DFT results

| compound | symmetry | system | experiment | functional | remark | result |
|---|---|---|---|---|---|---|
| Au2CaSnS3Te | Cm | - | - | DFT-PBEsol | - | VRH shear modulus G 11.32 GPa; E_VRH 31.28 GPa; Poisson's ratio (Voigt–Reuss–Hill average) 0.381; polycrystalline longitudinal sound velocity 3.063 km s⁻¹; polycrystalline transverse sound velocity 1.342 km s⁻¹ |
| La2NiZn | Amm2, #38 | +3% biaxial strain in the (001) plane | - | DFT-r2SCAN | - | unit cell dimension a 4.700 Å; lattice constant b 4.038 Å; c lattice constant 10.98 Å; crystal density 6.403 g/cm³; average distance from each atom to its closest neighbor 2.790 Å; shortest Ni–neighbor distance in the first coordination shell 2.661 Å |
| GeBi2S4 | R-3m, #166 | - | - | optB86b-vdW | - | theoretical minimum direct band gap 0.774 eV |
| Sr2Mg2CdAgSn4 | C222, #21 | - | - | DFT-PBEsol | - | ΔE_f -0.44 eV/atom |
| In5AlP4As2 | P3m1, #156 | - | - | SCAN | - | theoretical minimum direct band gap 0.399 eV |
| PtSeBr2 | P2_1/m, #11 | - | - | rVV10 | - | ΔE_f -0.46 eV/atom |
| cubic indium nitride | - | -1.2% biaxial strain in the (001) plane | unstrained InN (zincblende, F-43m): band gap = 0.61 eV (direct) | r²SCANh | - | theoretical energy band gap 0.41 eV |
| NaHSe (sodium hydrogen selenide) | R3m, #160 | - | NaHSe (II, R-3m): formation enthalpy = -27.8 kcal/mol | DFT-HSE06 | - | ΔE_f -0.66 eV/atom |
| LiInS2 (lithium thioindate) | R-3m, #166 | - | - | TM | doubtful | directionally averaged hole effective mass (harmonic mean) 0.719 mₑ |
| Al4NAs2Bi | I-4, #82 | - | - | DFT-HSE06 | - | ΔE_f -0.44 eV/atom |
| MgScIrRh | F-43m, #216 | - | - | DFT-r2SCAN | - | elastic stiffness c44 79.45 GPa; Poisson's ratio (Voigt–Reuss–Hill average) 0.295; polycrystalline longitudinal sound velocity 5.121 km s⁻¹; polycrystalline transverse sound velocity 2.762 km s⁻¹; Debye temperature derived from elastic moduli 366.7 K |
| ZrAuGa | F-43m, #216 | - | - | SevenNet-l3i5 (machine-learned potential) | - | polycrystalline longitudinal sound velocity 3.883 km s⁻¹; polycrystalline transverse sound velocity 1.604 km s⁻¹; Debye temperature derived from elastic moduli 195.2 K |
| ScSI | R-3m, #166 | - | - | r²SCAN+D3(BJ) | - | crystal density 4.119 g/cm³; average distance from each atom to its closest neighbor 2.726 Å; unit cell dimension a 4.199 Å; c lattice constant 32.31 Å; Sc-site bond length averaged over the 4 nearest neighbours 2.572 Å |
| Cu2ZnSiO4 | I-4, #82 | - | - | DFT-r2SCAN | - | crystal density 5.304 g/cm³; average distance from each atom to its closest neighbor 1.795 Å; unit cell dimension a 4.553 Å; c lattice constant 8.595 Å; Cu-site bond length averaged over the 4 nearest neighbours 2.102 Å |
| LaInSb2Te6 | Imm2, #44 | - | - | DFT-r2SCAN | - | atomic volume 33.9 Å^3/atom |
| Cd2SiO4 | C2/m | - | - | rSCAN | doubtful: it includes the strain energy of another functional's geometry | ΔE_f -1.80 eV/atom |